Simulation summary

Task: estimate the r2SCAN meta-GGA result for an O atom (bonded to 1 In and 2 Ga; 3.77 Å from the defect) at interstitial H (charge +1; as a hydroxyl; nearest metals In at 2.6 Å, In at 2.7 Å, In at 2.8 Å, Ga at 2.8 Å and In at 3.0 Å) in amorphous indium gallium zinc oxide with an atomic ratio of In:Ga:Zn = 3:1:1 (remark: not checked against measurements; a learned potential made the glass; without the cell's charged background, about 0.2 eV higher per unit of positive charge; with the core hole its sign may differ).
Answer: initial-state O 1s core-level shift (CLS) from the mean O binding energy in the defect-free film 0.25 eV and ΔE_B(O 1s, initial state) with respect to the same site in the defect-free cell 0.03 eV

Q: What does PBEsol with a finer k-mesh on r2SCAN+rVV10 geometries give for a shorted capacitor of polar (Pca21) HfO2 (111) between Ru(0001) electrodes (6 cation planes thick, hcp Ru strained to fit the film, abrupt single-domain model, polarization counted from cubic fluorite) (remark: the same calculation in HSE06 missed its lab check)?
A: The Schottky barrier for electrons Φ_Bn (P away from the contact) is 1.83 eV, the conduction-band offset from the electrode Fermi level (P toward the interface) is 2.01 eV, the depth of the valence-band maximum below the electrode Fermi level (P away from the interface) is 2.53 eV and the p-type SBH (polarization into the interface) is 2.35 eV.